Simulation summary

With ωB97M(2)//PBE0-D3(BJ), we obtain for the gas-phase reaction IrCl(PF3)2 + NH3 → Ir(NH2)(PF3)2 + HCl (remark: not checked against measurements) a reaction enthalpy at 298 K of 54.3 kJ/mol.
With ωB97M-V//ωB97X-D3(BJ), we obtain for gaseous Ru(dmpd)2 (name: bis(2,4-dimethylpentadienyl)ruthenium) a change in the cation's energy on relaxing from the neutral's geometry of -0.64 eV.
Calculations on the etch step (*Ge)GeCl3 + H(g) → *Ge• + GeHCl3(g) (H• breaking the last Ge-Ge back bond; once the site has reacted with 2 Cl2) on germanium (100)-(2×1) with a single chlorine on each dimer atom (cell area 1.28 nm²) with HSE06-D3(BJ)//r²SCAN+rVV10 (remark: this method missed its lab check on barriers; includes the strain of a crowded layer; semilocal DFT tends to lower or remove radicals' barriers) yield an activation barrier (from the adsorbed state) of 0.32 eV, a transition-state energy (relative to the separated reactants) of 0.30 eV, a reverse barrier (from the adsorbed products) of 3.35 eV and an overall barrier (largest rise from any state to a later one, desorption included) of 0.41 eV.
Calculations on the gas-phase reaction CH3C(CH2)NCH2 → CH2CNCH2 + CH3 with rev-vdW-DF2//PBE0-D3(BJ) (remark: not checked against measurements) yield a reaction enthalpy at 298 K of 344.5 kJ/mol.
With r²SCAN with semicore states, we obtain for a Ga atom (bonded to 5 O at 1.85 to 2.19 Å) in amorphous mixed oxide of indium, gallium and zinc in the atomic proportions 1:3:2 (defect-free quenched configuration #1) (remark: such values missed their lab check; a learned potential made the glass) a quadrupole coupling C_Q of ⁷¹Ga of -16.0 MHz.
Calculations on Ti on Ga's site in zinc-blende GaP [F-43m] with hybrid DFT (HSE06) (remark: this method missed its lab check on levels) yield a zero phonon line (hole capture at charge -1) of 1.57 eV, a relaxation energy (hole capture at charge -1) of 0.13 eV, a mean phonon energy (hole capture at charge -1) of 32 meV, a lower bound on the Huang Rhys factor (hole capture at charge -1) of 4.2, a classical barrier to nonradiative capture (hole capture at charge -1) of 3.86 eV and an emission peak if radiative (hole capture at charge -1) of 1.43 eV.
With PBE0-D3(BJ), we obtain for the gas-phase reaction Si2H6 + HF → SiH3F + SiH4 (remark: not checked against measurements; the barrier from the reactants' complex may be much higher) an activation enthalpy at 298 K (one step, from separated reactants) of 135.6 kJ/mol and an activation entropy at 298 K and 1 bar (one step, from separated reactants) of -129 J/(mol K).
Calculations on one Ni atom on free-standing monolayer 1H-MoS₂ with O substituting both S atoms of one column (at its final position after adsorption) with r²SCAN+rVV10 (remark: this method missed its lab check) yield a distance from the sheet's mid-plane of 2.38 Å.
Calculations on tricarbonyl(trimethylenemethane)ruthenium adsorbed on a full inhibitor layer of pivalic acid (bound by tBuCOOH → C5H9O2* + ½ H2; 3.9 per nm²), less one molecule per cell, on pristine (100) surface of TiN (at a gas pressure of 10 Pa, in a 1.78 nm² simulation cell) with transition-state theory on optB88-vdW//r²SCAN+rVV10 (remark: not checked against measurements; with estimated vibrations) yield a log10 of the equilibrium fractional coverage by the intact molecule, ignoring reactions (250 °C) of -8.9.
With PBEsol ΔSCF on r²SCAN geometries, we obtain for B on Ge's site in zinc-blende SiGe [F-43m] (an ordered alloy, charge -1, atom: Si with 1 B at 2.09 Å and 3 Ge at 2.44 Å, 2.1 Å from the defect) (remark: such values missed their lab check; one k-point can split like atoms by about 0.3 eV; the frozen core may make Si's shifts 10 to 20% too large) a core-level Si 2p binding-energy shift (relative to the perfect crystal) of -0.24 eV.
Calculations on aqueous-phase Si–C scission by HF₂⁻ in the SiF₃-CH₂SiH₃ cluster model of SiC or SiCO (1 M etchant, 3 more waters treated explicitly, associative channel) with ωB97M-V/SMD//B3LYP-D4 (remark: this method missed its lab check; the change with temperature is unreliable) yield a Gibbs energy barrier at 80 °C (largest rise from the reactants or any minimum reached first) of 113.4 kJ/mol and a log10 of the Eyring rate per bond in s⁻¹ (80 °C, 1 mol/L of etchant) of -3.9.
With r²SCAN+rVV10, we obtain for a cobalt film strained to the in-plane lattice constant of bare MgO(100) a biaxial misfit strain (positive if stretched) (against bcc (100) at the same volume per atom) of 7.4 %.
With r²SCAN-D4//rev-vdW-DF2, we obtain for solid Ru(C5H4F)2 (C5H4F has SMILES Fc1cc[cH-]c1) (molecular crystal, space group P21/c, 4 formula units per primitive cell, hypothetical packing copied from the Fe analogue) (remark: the same calculation in rev-vdW-DF2 missed its lab check on differences between like compounds; melting and decomposition are ignored; this method overstates metal-organics' vapor pressures, on average over tenfold) a log10 of the vapor pressure in Pa (25 °C) of 0.9, a log10 of the vapor pressure in Pa (75 °C) of 3.0, a log10 of the vapor pressure in Pa (125 °C) of 4.6 and a sublimation temperature at a vapor pressure of 1 Torr of 326 K.
Calculations on the gas-phase dissociative electron attachment e⁻ + SnMe(NH2)2 → Sn(NH2)2⁻ + CH3 with r²SCAN-D4//ωB97X-D3(BJ) (remark: not checked against measurements) yield a thermochemical threshold energy at 0 K of 0.63 eV.
With LDA on r²SCAN+rVV10 geometries, we obtain for an M-phase (P21/c) Hf₀.₅Zr₀.₅O₂ (100) film with 6 layers of metal ions and vacuum on both sides (alternating planes of hafnium and zirconium, uptake of 3 H₂O per 27 Å² cell on each face) (remark: not checked against measurements) an energy relative to the bulk monoclinic (P21/c) phase and free H2O at 0 K of -271.6 meV per cation.
With r²SCAN+rVV10, we obtain for polar orthorhombic HfO₂ (space group Pca2_1) with 6.25% of the cations replaced by Sc and 3.12% by W (at zero stress, single quasirandom Hf₂₉Sc₂WO₆₄ supercell without domain walls, tensor axes: 1 long axis, 3 along P (P = 0 in fluorite)) (remark: not checked against measurements) a piezoelectric constant e33 of -1.44 C/m², a piezoelectric constant e31 of -1.83 C/m², a piezoelectric constant e32 of -1.53 C/m², a piezoelectric constant e15 of -0.28 C/m² and a piezoelectric constant e24 of 0.64 C/m².
With DFT (PBEsol), we obtain for wurtzite-type ZnO with magnesium on 25% of the cation sites, filling adjoining basal planes sequentially (Zn₃₆Mg₁₂O₄₈ supercell, zero stress, monodomain) (remark: not checked against measurements) an elastic constant C11 of 201 GPa, an elastic constant C12 of 118 GPa, an elastic constant C13 of 103 GPa, an elastic constant C33 of 195 GPa and an elastic constant C44 of 39 GPa.
Calculations on off-center substitutional H at the Rh site in rhodium silicide (RhSi) [Pnma, no. 62] with r²SCAN + defect scattering theory (remark: not checked against measurements; only the initial slope, as a whole at.% may add far less) yield a residual resistivity in the dilute limit (averaged over directions) of 152 μΩ cm per at.%, a residual resistivity in the dilute limit (along a) of 320 μΩ cm per at.%, a residual resistivity in the dilute limit (along b) of 36.3 μΩ cm per at.% and a residual resistivity in the dilute limit (along c) of 97.9 μΩ cm per at.%.
Calculations on the reactant complex of the gas-phase reaction MoOCl4 + SiF(OSiH3)3 → MoOCl3F + SiCl(OSiH3)3 (singlet; second reactant: a molecular model of a fluoride; surface modeled: silica) with PW6B95-D3(BJ)//ωB97X-D3(BJ) (remark: not checked against measurements) yield an enthalpy at 298 K relative to the separated reactants of -51.6 kJ/mol.
Calculations on an adlayer of SiF on Si-terminated CoSi2(111) (1.12 nm² cell) with RPBE//rev-vdW-DF2 (remark: not checked against measurements) yield a mean formation energy per adsorbate (0.9 per nm², against HF(g), SiH4(g) and H2(g)) of -1.50 eV, a mean formation energy per adsorbate (3.6 per nm², against HF(g), SiH4(g) and H2(g)) of -1.37 eV, a mean formation energy per adsorbate (5.4 per nm², against HF(g), SiH4(g) and H2(g)) of -1.33 eV, a mean formation energy per adsorbate (8.1 per nm², against HF(g), SiH4(g) and H2(g)) of -1.27 eV, a mean formation energy per adsorbate (9.0 per nm², against HF(g), SiH4(g) and H2(g)) of -1.15 eV and a mean formation energy per adsorbate (9.9 per nm², against HF(g), SiH4(g) and H2(g)) of -1.03 eV.
With PBEsol on rescaled r²SCAN geometries, we obtain for the Zn-O pair (Zn on Cu's site and interstitial O) in Cu [Fm-3m] (108-site supercell, 3.16 Å apart, sharing 3 host neighbours, O beside 6 Cu) (remark: not checked against measurements) a binding energy (positive if they attract) of 0.014 eV.
With r²SCAN with semicore states, we obtain for an O atom (bonded to 2 In and 1 Zn at 1.99 to 2.05 Å) in amorphous InGaZnO4 (cooled at 3 K/ps) (defect-free, quenched sample 2) (remark: such values missed their lab check; a learned potential made the glass) a quadrupole coupling C_Q of ¹⁷O of 4.16 MHz.
Calculations on an O vacancy in amorphous In2O3 (180-atom sample no. 4, Fermi level at the conduction band minimum, against ½O2) with hybrid DFT (HSE06) (remark: a learned potential made the glass; not checked against measurements; the highest saddle's energy is only estimated) yield a lowest formation energy plus long-range migration barrier (charge +2) of 2.06 eV.
Calculations on an In atom (bonded to 6 O; 3.73 Å from the defect) at an O vacancy (charge 0; the missing O was bonded to 4 In; nearest metals In at 1.9 Å, In at 2.1 Å, In at 2.2 Å, In at 2.6 Å and In at 3.6 Å) in amorphous In-Ga oxide (In:Ga = 2:1) with DFT (r2SCAN) (remark: such values missed their lab check, which had only other elements; a learned potential made the glass; it may ionize in a larger cell) yield a quadrupole coupling C_Q of ¹¹⁵In of -195 MHz and a field-gradient asymmetry η of 0.38.
Calculations on the reaction Hf(NMe2)4 → HfC8H24N4(H)* (in which the surface's O-H bond parts, with what it took from the surface in brackets; Hf(NMe2)4 = tetrakis(dimethylamido)hafnium) at a full inhibitor layer of trimethoxy(phenyl)silane (bound by SiPh(OMe)3 + H* → SiC8H11O2* + CH4O; 2.5 per nm²) on amorphous HfO2 with 6.7 OH per nm² (1.19 nm² cell) with optB88-vdW//r²SCAN+rVV10 (remark: not checked against measurements; a product has no bond to the surface, and might desorb; a surface atom is drawn up, over an unknown barrier; one patch of a glass that a learned potential made) yield a reaction energy (from the separated reactants to the adsorbed products) of 0.43 eV.
Calculations on the reaction Y* + F* + CH4(g) → Y(CH3)* + HF(g) at a top Y atom (originally bonded to 8 F) on (010)-oriented YF₃ surface (cell area 1.66 nm²) with ωB97M-V//r²SCAN+rVV10 (remark: not checked against measurements) yield a reaction energy of the ligand's uptake of 2.91 eV.
Calculations on an O atom (bonded to 3 In and 1 Zn; 3.27 Å from the defect) at an O vacancy holding one H (charge +1; as H on metal; the missing O was bonded to 3 In; nearest metals In at 2.1 Å, In at 2.3 Å, In at 2.4 Å, In at 2.9 Å and Zn at 3.2 Å) in amorphous In-Ga-Zn oxide (In:Ga:Zn = 10:1:1) with DFT (r2SCAN) (remark: such values missed their lab check; a learned potential made the glass) yield a quadrupole coupling C_Q of ¹⁷O of -2.89 MHz and a field-gradient asymmetry η of 0.53.
Calculations on the reaction Ru(CH2CHCHCH2)(PhEt)* + O* → Ru(CH2CHCHCH)(PhEt)* + OH* on Ru(10-11) (PhEt: ethylbenzene) with r²SCAN+rVV10//rev-vdW-DF2 (remark: this method puts whole depositions too far uphill) yield a reaction energy (each species adsorbed separately) of 0.50 eV.
Calculations on a-InGaZnO (In:Ga:Zn = 2:1:2) with one O atom replaced by N (Fermi energy at the conduction band edge, ½N₂ and ½O₂ reference states, O site formerly bound to Ga (1.80 Å), Zn (1.96 Å), In (2.10 Å)) with DFT (r2SCAN) (remark: a learned potential made the glass; not checked against measurements, and a related check on crystals missed; one site in one model) yield a formation energy (charge +1) of 5.76 eV and a formation energy (charge -1) of 4.36 eV.
With DFT (r2SCAN), we obtain for a Zn atom (bonded to 4 O; 2.99 Å from the defect) at interstitial H (charge -1; as H on metal; nearest metals Ga at 1.6 Å, Zn at 2.0 Å, In at 2.7 Å, Zn at 3.0 Å and Zn at 3.3 Å) in amorphous mixed oxide of indium, gallium and zinc in the atomic proportions 4:2:3 (remark: such values missed their lab check; a learned potential made the glass; usually not the lowest form at this charge) a quadrupole coupling C_Q of ⁶⁷Zn of -22.3 MHz and a field-gradient asymmetry η of 0.41.
Calculations on the unimolecular decomposition LaF₃⁻ → F + LaF₂⁻ in vacuum with ωB97M-V//ωB97X-D3(BJ) (remark: not checked against measurements) yield a dissociation energy at 0 K of 6.53 eV.
With optB88-vdW//rev-vdW-DF2, we obtain for the reaction Rh(acac)(CO)2* → Rh(CO)2* + acac* on Rh(111) precovered with 10.2 O per nm² (1.57 nm² cell, acac: acetylacetonate) (remark: the same calculation in rev-vdW-DF2 missed its lab check on clean surfaces' barriers; a lower path may have been missed) an activation barrier from the adsorbed reactant of 0.85 eV.